crystal & symmetry & case & method & result & measured \\
\hline
orthorhombic LaTh$_2$Ni$_2$ & Cmmm & - & r²SCAN+rVV10 & density 9.78 g/cm³; energy above competing phases 54 meV/atom; cohesive energy 5.60 eV/atom; states at Fermi level 1.15 per eV per atom & - \\
GaAlS3 & P-3m1 & - & r²SCAN+D4 & density 3.21 g/cm³ & - \\
cubic La$_2$IrAu & Fm-3m & spin polarisation off & r²SCAN+rVV10 & density 11.37 g/cm³; cohesive energy 5.70 eV/atom; states at Fermi level 0.67 per eV per atom & - \\
orthorhombic CsYZnSe$_3$ & Cmcm & spin polarisation off & r²SCAN+rVV10 & density 4.90 g/cm³; cohesive energy 4.15 eV/atom & CsYZnSe3 (orthorhombic, Cmcm): density = 4.864 g/cm³ (single crystal, 153 K, X-ray density) \\
rhombohedral thorium nitride iodide & R-3m & - & r²SCAN+rVV10 & density 7.85 g/cm³; cohesive energy 6.16 eV/atom & - \\
trigonal Cs$_2$In$_3$Br$_9$ & P-3m1 & - & r²SCAN+rVV10 & density 4.74 g/cm³; energy above competing phases 34 meV/atom; cohesive energy 2.92 eV/atom & - \\
Hg4SF6 & P42/nmc & - & r2SCAN & density 8.57 g/cm³; energy above competing phases 5 meV/atom; cohesive energy 2.32 eV/atom & - \\
BaTh2N3 & P-3m1 & - & PBE & density 9.28 g/cm³; energy above competing phases 0 meV/atom; cohesive energy 6.37 eV/atom; states at Fermi level 0.27 per eV per atom & - \\
NbCoGa5 & P4/mmm & - & BEEF-vdW & density 7.45 g/cm³; states at Fermi level 0.42 per eV per atom & - \\
tetragonal Na$_3$WO$_4$Cl & P4/nmm & - & r2SCAN & density 3.95 g/cm³; energy above competing phases 3 meV/atom; cohesive energy 4.93 eV/atom & - \\
Cu2Zn2S3 & P3m1 & - & r2SCAN & density 4.75 g/cm³; energy above competing phases 142 meV/atom; cohesive energy 3.31 eV/atom; states at Fermi level 0.03 per eV per atom & - \\
Zr2Br6Cl & C2/m & - & vdW-DF-cx & density 4.19 g/cm³; energy above competing phases 16 meV/atom & - \\